Calculated properties

NbCuNi6 in Cmmm, at 2 GPa
functional: BEEF-vdW
calculated band gap: 0.00 eV

GaCdSc2 in Fm-3m, no. 225
functional: DFT-HSE06
calculated band gap: 0.00 eV

ordered CdSe0.5S0.5 in P3m1, no. 156
functional: DFT-HSE06
calculated band gap: 1.69 eV

GaAl5As6 in C222
functional: DFT-PBEsol
calculated band gap: 1.34 eV

IrCoTi2La in Cmcm, no. 63
functional: DFT-HSE06
calculated band gap: 0.00 eV

IrLiTe2 in P-3m1, no. 164
functional: r2SCAN+D3(BJ)-ATM
calculated band gap: 0.24 eV

Pt2Mo-type Ni2V in Immm, no. 71, under uniaxial strain of +3% in the [001] direction, other dimensions fixed
functional: DFT-HSE06
calculated band gap: 0.00 eV

sulvanite-type copper vanadium telluride
functional: DFT-HSE06
calculated band gap: 1.17 eV